[HSE06] Sc4Y4As4BiSb3 (R3m): computed band gap = 0.0 eV
[r2SCAN] TiTaWAl (F-43m), (110) surface, 4.5 Å film: surface energy = 2.5 J/m²
[HISS] CoTeMoO6 (P21212) (remark: not the ground state): magnetic moment = 0.3 μB per atom
[EAM (force field)] NiPt2Co (P4/mmm), (110) surface plane, 5.7 Å thick layer: surface energy = 2.5 J/m²
[r2SCAN] Y3MnAlPS6 (P1), far pair (remark: not the ground state): net spin moment of the cell = 8 μB, largest spin moment on one atom = 3.835 μB, interaction energy of the pair (negative for attraction) = -0.117 eV
[PET-OMAD-S (machine-learned potential)] ZnCd2MgTe3S (Cm): volume = 30 Å³ per atom
[GAM] NbOCl2Br (C2), neutral O vacancy defect, 30-site supercell: net spin moment of the cell = 2 μB, largest spin moment on one atom = 0.717 μB
[DD-PBE0] Bi2Te2Se (Cm): computed band gap = 0.5 eV; vs experiment: Bi2Te2Se (R-3m): band gap = 0.29 eV (maximum of Bi2Te3-Bi2Se3 alloy series, near this composition)
[HSE06] W3Se2Te4 (P-6m2), P atom occupying a Te lattice site (site 1 of 2), 1-in-16 replacement: computed gap between filled and empty levels = 0.000 eV
[r2SCAN] AgY2Ge2 (P4/mbm): density of states within about 0.4 eV of the Fermi level = 0.405 states/eV per atom
[BEEF-vdW] HCuTlSeO5 (P21/m), Pb substituting for Tl, 1 in 4 (remark: not the ground state): net spin moment of the cell = 3.001 μB, largest spin moment on one atom = 0.566 μB
[HSE06] Sr2TiTaO6 (Fm-3m), neutral N interstitial, 30-atom cell: density of states within about 0.4 eV of the Fermi level = 0.245 states/eV per atom